First-principles data

Crystal & Space group & Theory & Remark & Result \\
\hline
Sn (100) on MgCu2 (111), coincidence cell 4 & - & r2SCAN+rVV10 & - & separation work 1.95 J m⁻²; shortest film–substrate distance 2.56 Å; CPD -0.411 eV \\
CaNb2O4 (010)/CuAlS2 (101) & - & r2SCAN+rVV10 with HSE06 band edges & - & VBO (CaNb2O4 − CuAlS2) 2.01 eV; CBO (CaNb2O4 − CuAlS2) 0.964 eV \\
Ag (110) on La10Si8O3 (10-10) & - & r2SCAN+rVV10 & - & separation work 1.81 J m⁻²; shortest film–substrate distance 2.55 Å; CPD 1.25 eV \\
SeO2 & P42/mbc & r2SCAN+rVV10 & - & interfacial adhesion work W_adh with Ag(111) at the r²SCAN+rVV10 level 0.45 J m⁻²; γ_int with Ag(111) (r²SCAN+rVV10) 1.17 J m⁻²; wetting ratio Wad/2γ with Ag(111) (r²SCAN+rVV10) 0.19 \\
P6/mmm LaGa2(0001) on I4/mcm KInTe2(100) & - & r2SCAN+rVV10 with HSE06 band edges & this method failed a lab check: a barrier's change between two metals on one substrate & n-type barrier height 0.00917 eV; p-type barrier height 1.60 eV \\
Cu (111) on WO3 (001) & - & r2SCAN+rVV10 & this method failed a lab check: a work of adhesion's change between two substrates & ideal work of separation (W_sep) 0.780 J m⁻²; work of adhesion (capped at twice the metal surface energy) 0.779 J m⁻²; Young–Dupré contact angle 125 deg \\
HfO2 (010) [Pbca]/CaCN2 (01-12) & - & r2SCAN+rVV10 with HSE06 band edges & - & VBO (HfO2 − CaCN2) -1.32 eV; CBO (HfO2 − CaCN2) -0.163 eV \\
RbLaSe2 (0001) on InSe (0001) [P6_3/mmc] & - & r2SCAN+rVV10 & - & separation work 0.162 J m⁻²; shortest film–substrate distance 3.35 Å; interface dipole potential step ΔV -1.62 eV \\
Pb (111) on K2PtCl6 (111) & - & r2SCAN+rVV10 & this method failed a lab check: work of separation & separation work 0.439 J m⁻² \\
junction between Al0.8125Ga0.1875As0.875Sb0.125 and AlGaAs (Al fraction 0.25), coherently strained to (001)-oriented GaAs & - & HSE06 + SOC & - & CBO (Al0.25Ga0.75As − Al0.8125Ga0.1875As0.875Sb0.125) 0.0531 eV; VBO (Al0.8125Ga0.1875As0.875Sb0.125 − Al0.25Ga0.75As) -0.0527 eV; theoretical band gap Eg of Al0.8125Ga0.1875As0.875Sb0.125 1.62 eV; theoretical band gap Eg of Al0.25Ga0.75As 1.62 eV \\
LaMg2 (110) on RbTbS2 (10-14) & - & r2SCAN+rVV10 & - & shortest film–substrate distance 2.45 Å; interface dipole potential step ΔV 1.22 eV \\
Sr on amorphous ZrO2 & - & DFT-r2SCAN & a learned potential made the glass & work function of the separated electrode 2.58 eV \\
Ir3Ge7 (100) on TiC (100) & - & r2SCAN+rVV10 & - & separation work 2.07 J m⁻²; shortest film–substrate distance 1.98 Å; CPD 0.0678 eV \\
ScAs (100) on ThCl4 (001), coincidence cell 2 & - & r2SCAN+rVV10 & - & shortest film–substrate distance 2.64 Å; interface dipole potential step ΔV -0.174 eV \\
ZrCl2 (0001) on ZnO (0001)A & - & r2SCAN+rVV10 & - & separation work 0.437 J m⁻²; shortest film–substrate distance 3.22 Å; interface dipole potential step ΔV -0.495 eV \\
P-1 CaGe2O5(100) on C2/c Ta2O5(110) & - & r2SCAN+rVV10 & - & separation work 1.93 J m⁻²; shortest film–substrate distance 2.09 Å; interface dipole potential step ΔV -2.82 eV \\
GeSe (100)/MgTe2O5 (010) & - & r2SCAN+rVV10 with HSE06 band edges & - & VBO (GeSe − MgTe2O5) 1.51 eV; CBO (GeSe − MgTe2O5) -0.429 eV \\
Cu3Al (001) on AgLaOS (103) & - & r2SCAN+rVV10 & - & shortest film–substrate distance 1.81 Å; interface dipole potential step ΔV 0.724 eV \\
Fm-3m Pt(110) on Ia-3 Gd2O3(110) & - & r2SCAN+rVV10 & - & shortest film–substrate distance 2.03 Å; interface dipole potential step ΔV 3.01 eV \\
Bi12GeO20 (100) on BaSiF6 (10-10) & - & r2SCAN+rVV10 & - & separation work 0.406 J m⁻²; shortest film–substrate distance 2.66 Å; interface dipole potential step ΔV -0.338 eV \\
rhombohedral Al2O3 (0001) on NaBr (110) & - & r2SCAN+rVV10 & - & separation work 1.01 J m⁻²; shortest film–substrate distance 2.29 Å; interface dipole potential step ΔV -0.284 eV \\
AgCoO2 (0001)/SnNb2O6 (100) & - & r2SCAN+rVV10 with HSE06 band edges & - & VBO (AgCoO2 − SnNb2O6) 0.491 eV; CBO (AgCoO2 − SnNb2O6) 0.805 eV \\
Pb3O4 (110)/CaF2 (111), coincidence cell 2 & - & r2SCAN+rVV10 with HSE06 band edges & - & VBO (Pb3O4 − CaF2) 4.34 eV; CBO (Pb3O4 − CaF2) -3.41 eV \\
ML WSe2/PdTe2 interface & - & r2SCAN+rVV10 & - & unrelaxed work of separation W_sep 0.286 J m⁻²; interfacial separation d_int 3.52 Å; WF of the contact 4.80 eV; vacuum level with the sheet relative to that without it -0.128 eV \\
Cs2ZrCl6 (100) contacted by WC (10-10) & - & r2SCAN+rVV10 with HSE06 band edges & this method failed a lab check: a barrier's change between two metals on one substrate & n-type barrier height 3.35 eV; p-type barrier height 1.57 eV \\
Co2Si (101) on MnAs (10-10) & - & r2SCAN+rVV10 & - & shortest film–substrate distance 2.31 Å; CPD 0.0622 eV \\
K2Se3 (010)/NaHoS2 (10-14) & - & r2SCAN+rVV10 with HSE06 band edges & 4f levels left out & VBO (K2Se3 − NaHoS2) 0.579 eV; CBO (K2Se3 − NaHoS2) -1.05 eV \\
Al (111) on NbIr (101) & - & r2SCAN+rVV10 & - & separation work 4.31 J m⁻²; shortest film–substrate distance 2.58 Å; CPD -0.316 eV \\
Sb2Te2Se on GeS & - & HSE06 with r2SCAN's spin-orbit shift & - & theoretical band gap Eg of GeS 2.38 eV; theoretical band gap Eg of Sb2Te2Se 0.762 eV \\
GdGaO3 (100) contacted by RuAl (110) & - & r2SCAN+rVV10 with HSE06 band edges & this method failed a lab check: a barrier's change between two metals on one substrate; 4f levels left out & n-type barrier height 1.86 eV; p-type barrier height 3.96 eV \\
GeS (001)/Si (100) & - & r2SCAN+rVV10 with HSE06 band edges & - & VBO (GeS − Si) 0.190 eV; CBO (GeS − Si) 0.763 eV \\
ZnTe (110) on cubic ZnS (110) & - & r2SCAN+rVV10 & - & separation work 0.166 J m⁻²; shortest film–substrate distance 3.57 Å; interface dipole potential step ΔV -0.0551 eV \\